Computed values

| crystal | case | functional | remark | result |
|---|---|---|---|---|
| amorphous HfO2 with 6.7 OH/nm² | reaction CoCp(CO)2 → Co(C5H5)(CO)* + CO (CoCp(CO)2 = dicarbonyl(cyclopentadienyl)cobalt), 1.19 nm² cell | ωB97M-V//r2SCAN+rVV10 | not checked against measurements; one patch of a glass that a learned potential made; other bonds change too | reaction energy with the products still adsorbed, referenced to the separated reactants -0.31 eV; reaction energy from the separated reactants to the separated products -0.05 eV; desorption energy of the gaseous by-product 0.26 eV |
| methyl-functionalized amorphous SiO2 (model of SiOCH) with 2.8 Si-CH3/nm² and 1.4 OH/nm² | reaction Ru(tmm)(CO)3 → Ru(tmm)(CO)2* + CO (Ru(tmm)(CO)3 = tricarbonyl(trimethylenemethane)ruthenium) at a full inhibitor layer of (tert-butyl)(dimethylamino)dimethylsilane (bound by SiMe2(tBu)(NMe2) + H* → SiC6H15* + C2H7N; 0.7 per nm²), 1.45 nm² cell | optB88-vdW//r2SCAN+rVV10 | not checked against measurements; one patch of a glass that a learned potential made; the slab may have a lower form | reaction energy from the separated reactants to the separated products 1.09 eV |
| bare W(110) slab | reaction [C4H9S]* + WF6 → F* + [C4H9S]WF5* at a full inhibitor layer of butanethiol (bound by BuSH → C4H9S* + ½ H2; 6.1 per nm²), 1.48 nm² cell | optB88-vdW//r2SCAN+rVV10 | not checked against measurements | reaction energy with the products still adsorbed, referenced to the separated reactants 0.04 eV; reaction energy from the separated reactants to the separated products 2.13 eV |
| clean TiN(100) | reaction Ru(tmm)(CO)3 → Ru(tmm)(CO)2* + CO* (Ru(tmm)(CO)3 = tricarbonyl(trimethylenemethane)ruthenium) at a full inhibitor layer of 1,2-ethanedithiol (bound by ethanedithiol → C2H5S2* + ½ H2; 3.4 per nm²), 1.78 nm² cell | r2SCAN+rVV10 | not checked against measurements; the reference layer relaxed to a lower form | reaction energy with the products still adsorbed, referenced to the separated reactants 0.25 eV |
| bare Cu(111) slab | reaction Hf(OiPr)4 → C12H27HfO4* + H* (by C-H scission; Hf(OiPr)4 = tetraisopropoxohafnium) at a full inhibitor layer of acetic acid (bound by AcOH → C2H3O2* + ½ H2; 6.7 per nm²), 1.48 nm² cell | r2SCAN+rVV10 | not checked against measurements; a product has no bond to the surface, and might desorb; the inhibitors move aside, over an unknown barrier | reaction energy with the products still adsorbed, referenced to the separated reactants 1.23 eV |